Simulation summary

V(O2)F3 (Cmcm) was studied in r2SCAN+U+rVV10, where its crystal density equals 2.96 g/cc and its decomposition energy (negative if stable) equals 161 meV atom⁻¹.

Within r²SCAN, LiSbS2 (R-3m) is found to have a crystal density of 3.92 g/cc, a decomposition energy (negative if stable) of 60 meV atom⁻¹ and a cohesive energy per atom of 3.23 eV/atom.

Within r²SCAN, CsBiSc2O6 (R-3) is found to have a crystal density of 4.52 g/cc, a decomposition energy (negative if stable) of 65 meV atom⁻¹ and a cohesive energy per atom of 5.29 eV/atom.

Within rev-vdW-DF2, Cs2(NO3)Br (Imm2) is found to have a crystal density of 3.92 g/cc and a decomposition energy (negative if stable) of 24 meV atom⁻¹.